Calculated properties

DFT (r2SCAN) run on Cu4 Sc3 Y1 [P4/mmm], point defect Ti_{Sc} (site 1 of 3), 1 in every 12 substituted finished: density of states within about 0.4 eV of the Fermi level = 0.731 states/eV per atom
hybrid DFT (HSE06) run on In3 Rh2 Ti3 [P-62m], point defect Hf_{Ti}, 1 in every 9 substituted finished: substitution energy = -0.09 eV
DFT-PBEsol run on ordered CdSe0.5Te0.5 [Cm], (0 1 0) surface, 6.7 Å thick film finished: electron affinity = 3.88 eV
DFT (LDA) run on Al2 As2 Ga1 In3 P4 [Cm] (remark: doubtful: it includes the strain energy of another functional's geometry) finished: energy of mixing from In3GaAl2As6 and In3GaAl2P6 in the Cm structure = 0.263 meV/atom
v2-sregTM run on Mn2 S6 Ta1 [C2/m], free-standing 2D crystal, layer number N = 1 (remark: doubtful: the k-mesh, or the interpolation on it, may be too coarse) finished: magnetic moment = 0.58 μB per atom
DFT-PBEsol run on C5 Hf1 Ti3 W1 [R3m], point defect Ti_{W}^×, periodic cell with 40 atoms finished: density of states within about 0.4 eV of the Fermi level = 0.237 states/eV per atom
DFT (r2SCAN) run on Bi1 Cr4 Se8 [R-3m], point defect Fe_{Cr} (site 1 of 2), 1 in every 8 substituted finished: density of states within about 0.4 eV of the Fermi level = 0.418 states/eV per atom, spin polarisation near the Fermi level = 39.55 %, net spin moment of the cell = 23.9 μB, largest spin moment on one atom = 3.538 μB
r2SCAN+rVV10 run on Sr2Zn7Al [P-4m2], neutral Zn vacancy (site 4 of 5), 30-atom cell finished: density of states within about 0.4 eV of the Fermi level = 0.457 states/eV per atom
DFT (r2SCAN) run on zinc monoselenide (ZnSe) [R3m], (11-20) surface, 6.0 Å thick film finished: surface energy = 0.42 J/m²; vs expt.: ZnSe (F-43m): surface energy 0.6 J/m² ((110) face, fracture energy, fracture experiments)
WC run on Al2 Au7 Cu1 [I4/mmm], (1 0 0) surface, 8.3 Å thick film finished: work function = 4.69 eV
SevenNet-l3i5 (machine-learned potential) run on hexagonal Mn3Ge [P63/mmc], Ag substituting for Ge, 1 in 6 finished: substitution energy = 2.63 eV
DFT (r2SCAN) run on Ag1 Ca4 Mg1 [P4/mmm], point defect Ag_{i}^×, supercell size: 24 atoms, reference: pure elements finished: formation energy = 0.14 eV
hybrid DFT (HSE06) run on Bi1 In3 Se1 [P21/m], (0 1 0) surface, 8.9 Å thick film (remark: doubtful: it includes the strain energy of another functional's geometry) finished: surface energy = 0.23 J/m²
PET-OMAD-S (machine-learned potential) run on Si4 Ti1 V1 [C2/m], point defect Vac_{Si}^× (next to 4 Si, 1 Ti and 3 V), supercell size: 36 atoms, reference: pure elements finished: formation energy = 0.87 eV
SOGGA run on alpha-TiAu, point defect Ga_{Ti}, 1 in every 16 substituted finished: substitution energy = 0.51 eV
DFT (LDA) run on Cu3 Hf1 Ti1 [P4/nmm], (1 0 0) surface, 6.3 Å thick film finished: work function = 3.59 eV
r2SCAN+rVV10 run on Al2 O1 Sc6 [Fm-3m], (1 1 1) surface, 15.2 Å thick film finished: surface energy = 1.57 J/m²
DFT-PBEsol run on CaIn3 [P63/mmc], neutral B interstitial, 24-atom cell finished: density of states within about 0.4 eV of the Fermi level = 0.476 states/eV per atom
DFT (r2SCAN) run on Au1 C1 Mn2 [R-3m] finished: density of states within about 0.2 eV of the Fermi level = 0.380 states/eV per atom, mean Fermi velocity = 4.109 10⁵ m/s, spin polarisation near the Fermi level = -54.09 %, largest spin moment on one atom = 2.828 μB
optB86b-vdW run on Mg5 Mn1 Pt6 [Immm] finished: density of states within about 0.4 eV of the Fermi level = 0.260 states/eV per atom, spin polarisation near the Fermi level = -5.11 %, largest spin moment on one atom = 3.786 μB
r2SCAN+rVV10 run on TiNiGe [P4/nmm], Nb substituting for Ti, 1 in 8 finished: density of states within about 0.4 eV of the Fermi level = 0.554 states/eV per atom
DFT-PBEsol run on Cu4 Pt5 [I4/mmm], (1 0 0) surface, 12.1 Å thick film finished: work function = 5.02 eV
PET-OMat-S (machine-learned potential) run on Cu4Hg2SnGeS8 [Amm2] finished: transverse speed of sound in a polycrystal = 2.100 km/s, elastic Debye temperature = 253.7 K
hybrid DFT (HSE06) run on Ti2Rh [I4/mmm], Cu substituting for Ti, 1 in 18 finished: density of states within about 0.4 eV of the Fermi level = 0.449 states/eV per atom